With transition-state theory on ωB97M-V//r2SCAN+rVV10, we obtain for the reaction CoCp(CO)2 → Co(C5H5)(CO)* + CO (CoCp(CO)2 = dicarbonyl(cyclopentadienyl)cobalt) at a full inhibitor layer of bis(dimethylamino)dimethylsilane (bound by SiMe2(NMe2)2 + H* → SiC4H12N* + C2H7N; 2.1 per nm²), less one molecule per cell, on amorphous SiO2 with 4.1 OH/nm² (1.45 nm² cell, gas at 10 Pa) (remark: not checked against measurements; one patch of a glass that a learned potential made; the reference layer relaxed to a lower form; the slab has a lower form; with estimated vibrations) a base-10 logarithm of the per-site net rate in s⁻¹ at 150 °C, assuming no competing reactions of -12.4, a base-10 logarithm of the per-site net rate in s⁻¹ at 250 °C, assuming no competing reactions of -10.1 and a base-10 logarithm of the per-site net rate in s⁻¹ at 350 °C, assuming no competing reactions of -8.5.
Calculations on the reaction Ge-H* + MoO2Cl2 → Ge-(MoO2Cl2·H)* on Si0.5Ge0.5(100) whose mixed Si-Ge dimers bear OH on Si and H on Ge, on alternating sides of the row (1.22 nm² cell, gas at 10 Pa) with transition-state theory on optB88-vdW//r2SCAN+rVV10 (remark: r2SCAN+rVV10 missed its lab check on sticking probabilities; a lower, reacted state exists; one random arrangement of the alloy; the product can fall back, so it assumes a further step that takes 1 s; with estimated vibrations) yield a base-10 logarithm of the per-site net rate in s⁻¹ at 150 °C, assuming no competing reactions of -5.0, a base-10 logarithm of the per-site net rate in s⁻¹ at 250 °C, assuming no competing reactions of -6.7, a base-10 logarithm of the per-site net rate in s⁻¹ at 350 °C, assuming no competing reactions of -7.9 and a base-10 logarithm of the per-site net rate in s⁻¹ at 450 °C, assuming no competing reactions of -8.7.